formula	case	functional	remark	(+2/+1) charge transition level above the VBM of 4H-SiC [eV]	(+1/0) charge transition level above the VBM of 4H-SiC [eV]
Si vacancy close to the SiO2/4H-SiC interface, SiO2 covering both polar faces of the 4H-SiC	0.7 Å into the 4H-SiC from interface 1, the Si face, (0001), of 4H-SiC against SiO2, at a site bonded to 3 C + 1 O	TASK	one site in one model; the defect moves or rebonds away from this site; includes a wider rearrangement of the stack; the same calculation in HSE06 missed its lab check	0.52	1.98